First-principles data

Formula	Symmetry	Case	Method	Remark	Substitution energy [eV]
MgCu2SiS2Se2	Fmm2	In replacing Si, 1 in 4	r²SCAN	-	0.35
Ga2GeO5	Pnnm	Cr replacing Ge, 1 in 4	r²SCAN	doubtful	-0.44
Ru2FeAl	R-3m	Hf replacing Fe, 1 in 8	rev-vdW-DF2	doubtful: it includes the strain energy of another functional's geometry	-1.90
cubic Y2O3	Ia-3	Ru substituting for Y (site 1 of 2), 1 in 16	GGA-PBEsol	-	8.51
NbCr4Ga	F-43m	Si replacing Ga, 1 in 4	r2SCAN+rVV10	-	-0.20
iridium oxide	Pa-3	Cd replacing Ir, 1 in 16	r²SCAN	-	0.36
CuNiP	F-43m	Au substituting for Ni, 1 in 8	HSE	doubtful: it includes the strain energy of another functional's geometry	1.32
TaW3Se6Te2	P3m1	As replacing Te (next to 3 Ta), 1 in 6	PET-MAD-S 1.6 (machine-learned potential)	doubtful: it includes the strain energy of another functional's geometry	0.48
Y2RuAgC	P4/mmm	Cd substituting for Ag, 1 in 6	GAM	doubtful: it includes the strain energy of another functional's geometry	-0.21
Yb3Cu4Si4	C2/m	Bi replacing Si (6-fold site), 1 in 12	N12	-	0.31
ordered Cd0.2Hg0.8Te	I-4	As replacing Te (next to 4 Hg), 1 in 15	LDA	-	0.87
Sb2Se2Te	R3m	Zr substituting for Sb (next to 6 Se), 1 in 14	MACE-MPA-0 (machine-learned potential)	doubtful: it includes the strain energy of another functional's geometry	-2.59
LaIrPdAs2	P4/nmm	Sn replacing As (5-fold site), 1 in 16	r2SCAN+rVV10+SOC	doubtful: it includes the strain energy of another functional's geometry	0.53
MgSc5Zn4	P4/mmm	Zr substituting for Sc (site 3 of 3), 1 in 20	SevenNet-l3i5 (machine-learned potential)	-	0.32
TiF3	Pm-3m	Hf substituting for Ti, 1 in 8	MS1	doubtful: it includes the strain energy of another functional's geometry	-1.21
Sc2V2GeSi	P4mm	Sb substituting for Ge, 1 in 4	LDA	doubtful: it includes the strain energy of another functional's geometry	0.32
yttrium disilicide	P6/mmm	As replacing Si, 1 in 24	HSE	doubtful: it includes the strain energy of another functional's geometry	0.01
trirutile Ta2VO6	-	P replacing O (site 2 of 2), 1 in 24	HSE	not the ground state	6.96
cubic barium zirconate	-	Li replacing Zr, 1 in 8	r2SCAN-L	doubtful: it includes the strain energy of another functional's geometry	11.05
gamma′-TaCo3	-	Hf replacing Co, 1 in 24	mBEEF	doubtful: it includes the strain energy of another functional's geometry	1.26
In3BAs2Sb2	P1	Ge replacing In (site 1 of 3), 1 in 12	HSE	doubtful: it includes the strain energy of another functional's geometry	1.37
nickel tantalate	P42/mnm	Mo replacing Ni, 1 in 4	r2SCAN+rVV10	-	0.28
Ti5Ru4Ga	P4/mmm	Sn replacing Ga, 1 in 4	r2SCAN+SOC	doubtful: it includes the strain energy of another functional's geometry	1.25
C15 TiCo2	-	Al replacing Co, 1 in 16	MACE-MPA-0 (machine-learned potential)	-	-0.61
Sr3ZrAl2O9	P-3m1	Zn replacing Al, 1 in 4	PET-OMat-S (machine-learned potential)	-	6.19
Mo2V2STe7	P3m1	Cr substituting for V (6-fold site), 1 in 6	PET-OMat-S (machine-learned potential)	doubtful: it includes the strain energy of another functional's geometry	0.46
Y2CdGe2	P4/mbm	Hg substituting for Cd, 1 in 6	GGA-PBEsol	-	0.04
ordered Hf0.25Zr0.75O2	I-42m	Ta replacing Zr (site 2 of 2), 1 in 12	WC	doubtful: it includes the strain energy of another functional's geometry	3.35
TaRuCoAl	F-43m	Si replacing Al, 1 in 8	HSE	-	0.15
TiNb4C4	I4/m	O replacing C, 1 in 16	WC	doubtful: it includes the strain energy of another functional's geometry	-2.42
Ga3Al5As4Sb4	R3m	Bi substituting for Sb (site 4 of 4), 1 in 12	r2SCAN+rVV10	doubtful: it includes the strain energy of another functional's geometry	0.67
cubic BaFeO3	Pm-3m	Ni substituting for Fe, 1 in 7	GGA-PBEsol	-	1.99